Computed values

optB88-vdW//r²SCAN+rVV10 run on bare Ru(0001) slab, reaction ethanedithiol → C2H5S2* + H* (by C-H scission; ethanedithiol = 1,2-ethanedithiol), 1.01 nm² cell (remark: r2SCAN+rVV10 missed its lab check on barriers) finished: ETS − EIS, with the adsorbed state as initial state (IS) = 0.60 eV, TS energy relative to separated reactants = -1.76 eV
harmonic transition-state theory on optB88-vdW//rev-vdW-DF2 run on SiH₄* → SiH₃* + H* on Mo(110) precovered with 2.9 (CH₃)₃CN/nm², 1.75 nm² cell (remark: the same calculation in rev-vdW-DF2 missed its lab check on clean surfaces' barriers; an adsorbed state may be short-lived) finished: log₁₀(k_−1/s⁻¹), reverse step, per site with θ = 1 for each reacting adsorbate, T = 300 °C = 7.3
HSE06 hybrid DFT run on near-interface O vacancy in SiO₂/4H-SiC(11-20), 4.0 Å into the amorphous SiO2 from interface 2, at a site bonded to 2 Si (remark: one site in one model) finished: net magnetic moment (spin only) in charge state 0 = 0.00 Bohr magnetons, nearest Si–Si spacing across the vacancy for q = 0 = 2.46 Å
r²SCAN + T-matrix and Boltzmann transport run on monoclinic HfO₂ (P2₁/c), magnesium incorporated on the hafnium sublattice (Mg_Hf), charge -2, no free-carrier scattering, 1e20 defects/cm³, 300 K, relaxation-time approximation (remark: this method missed its lab check on dopants that give free carriers; the defect's scattering is probably a little low; the host's anharmonic force constants fit less well than usual) finished: phonon frequency at 50% thermal conductivity accumulation = 2.2 THz, Λph at 50% cumulative κph = 37 nm
r2SCAN meta-GGA run on substitutional N at the O site in a-InGaZnO with In:Ga:Zn = 2:1:2, charge +1, as N bonded to an O, with O bonded to Zn at 1.98 Å, In at 2.12 Å, and N bonded to Zn at 1.92 Å, Zn at 1.99 Å, In at 2.21 Å (remark: a learned potential made the glass) finished: O–N bond length = 1.529 Å, highest harmonic frequency from a partial Hessian of the defect atoms only = 746 1/cm, QTAIM charge of that O atom = -0.88 e, QTAIM charge of that N atom = -0.87 e
r²SCAN+rVV10//rev-vdW-DF2 run on reaction Ni(acac)2* → Ni(CH3C(O)CC(CH3)O)(acac)* + H* on Al/Ni-terminated NiAl(110) precovered with 2.4 CH3 per nm², 1.64 nm² cell, acac: acetylacetonate (remark: the same calculation in rev-vdW-DF2 missed its lab check on clean surfaces' barriers) finished: Ea from the adsorbed reactant = 2.12 eV, change in transition-state energy from the clean surface, with both energies relative to the gas = -0.09 eV
HSE06 hybrid DFT run on alpha-Al2O3 (R-3c), Cr on Al's site, net spin 4 μB at charge -1 and 5 μB at charge -2 finished: transition level ε(-2/-1) measured from the VBM = 7.77 eV, transition level ε(-2/-1) measured down from the CBM = 0.35 eV
binary-encounter-Bethe (BEB) theory on Hartree-Fock orbitals with an ωB97M-V threshold run on gaseous RuOCl4, name: tetrachlorooxoruthenium (remark: not checked against measurements; Hartree-Fock's electronic state may differ from DFT's) finished: total electron-impact ionization cross section at 12 eV = 0.132 Å², total electron-impact ionization cross section at 15 eV = 1.42 Å², total electron-impact ionization cross section at 20 eV = 5.10 Å², total electron-impact ionization cross section at 30 eV = 10.5 Å², total electron-impact ionization cross section at 50 eV = 15.3 Å², total electron-impact ionization cross section at 70 eV = 16.4 Å²
r²SCAN + Boltzmann transport with a constant mean free path run on orthorhombic AuCa₃ (Pnma), r2SCAN structure, axes c < a < b (remark: not checked against measurements) finished: [ρ(B) − ρ(0)]/ρ(0) (orbital, B ⊥ J, mean of three axes, Bλ = 100 T nm) = 5.8 %, [ρ(B) − ρ(0)]/ρ(0) (orbital, B ⊥ J, mean of three axes, Bλ = 1000 T nm) = 120 %, orbital contribution to the longitudinal magnetoresistance at Bλ = 100 T nm, averaged over x, y and z = 3.3 %, orbital contribution to the longitudinal magnetoresistance at Bλ = 1000 T nm, averaged over x, y and z = 40 %
LAK + Boltzmann transport with a constant mean free path run on CsCl-type CdSc, r2SCAN structure (remark: the same calculation in r2SCAN missed its lab check) finished: nH(295 K) from the magnitude of the mean Hall coefficient = 4.30 ×10²² cm⁻³, Hall mobility per nanometre of carrier mean free path (T = 295 K) = 1.22 cm²/Vs
r2SCAN meta-GGA run on amorphous oxide of In and Ga in the atomic ratio 2:1, In atom (neighbours O at 2.06, 2.10, 2.13, 2.19 and 2.33 Å; nearest metal Ga at 3.03 Å; 4.63 Å from the defect) at an O vacancy (charge +1; the missing O was bonded to 1 In and 2 Ga; nearest metals Ga at 2.0 Å, In at 2.1 Å, Ga at 2.6 Å, Ga at 2.9 Å and In at 3.6 Å) (remark: not checked against measurements; a learned potential made the glass; the structure isn't a minimum in HSE06; it may ionize in a larger cell; this method's Ga and In couplings were 30 to 70% too small in two measured radicals; the isotropic part lacks core polarization; this form is never the stable one in HSE06) finished: isotropic hyperfine constant A_iso of ¹¹⁵In = 190 MHz, smallest-magnitude principal value of the ¹¹⁵In hyperfine tensor = 189 MHz, intermediate-magnitude principal value of the ¹¹⁵In hyperfine tensor = 190 MHz, largest-magnitude principal value of the ¹¹⁵In hyperfine tensor = 193 MHz
r2SCAN meta-GGA run on In₂O₃ (amorphous), O atom (bonded to 4 In; 3.81 Å from the defect) at an O vacancy holding one H (charge +1; as H on metal; the missing O was bonded to 3 In; nearest metals In at 2.1 Å, In at 2.3 Å, In at 3.1 Å, In at 3.7 Å and In at 3.9 Å) (remark: not checked against measurements; a learned potential made the glass; includes a lasting rearrangement of the glass; without the cell's charged background, about 0.2 eV higher per unit of positive charge; with the core hole its sign may differ) finished: ΔEB(O 1s, initial state) with respect to the pristine-film O average = 0.09 eV, initial-state O 1s core-level shift (CLS) from the same atom's binding energy in the pristine structure = 0.06 eV
ωB97M-V//r²SCAN+rVV10 run on β-Si3N4(0001) with 6.0 OH and 6.0 NH per nm², reaction OH* + BuSH → SBu* + H2O (BuSH = butanethiol), 1.50 nm² cell (remark: r2SCAN+rVV10 missed its lab check on barriers; the slab has a lower form) finished: ETS − EIS, with the adsorbed state as initial state (IS) = 2.63 eV, TS energy relative to separated reactants = 1.98 eV
a mean-field microkinetic model on rev-vdW-DF2 (worse than guessing on published processes) run on thermal ALD of RuSi on Ru/Si-terminated CsCl-type RuSi(110) from Ru(dmbd)(CO)3, then SiH2I2, doses: 10 Pa for 2 s then 100 Pa for 10 s, with 5 s purges, dmbd: 2,3-dimethylbutadiene (remark: this model missed its lab check; growth from the precursor alone may be false; the model has no sink for the precursor's carbon, so any that stays limits growth; some by-products' volatility is assumed; by-products leave only because the model's crowding weakens their binding; self-limited growth, off the film's composition, with solid C favoured) finished: net Ru GPC at 400 °C = 1.4 atoms/nm², net Si GPC at 400 °C = 2.0 atoms/nm²
HSE06 hybrid DFT run on amorphous SiO₂ with an amorphous ZrO₂ overlayer, O atom (bonded to 4 Zr at 2.14 to 2.34 Å; 2.2 Å into the amorphous ZrO2 from the interface) in a stack (remark: one small model of the interface) finished: ground-state intrinsic atomic orbital (IAO) charge on the oxygen atom = -0.84 e
detailed balance with unit sticking on optB88-vdW//rev-vdW-DF2 run on SiF₃N(CH₃)₂ on Si-terminated RhSi(011) in the MnP structure, indexed with b < a < c (remark: the same calculation in rev-vdW-DF2 missed its lab check on binding energies) finished: log10 k_des (s⁻¹) at 200 °C = 8.7, log10 k_des (s⁻¹) at 300 °C = 10.3, log10 k_des (s⁻¹) at 400 °C = 11.4